DFT results

We ran DFT (PBEsol) on Br substituting for S in AgSO4 (space group P-1) (1 in 6) and found that its density of states within about 0.4 eV of the Fermi energy is 0.313 states/eV per atom.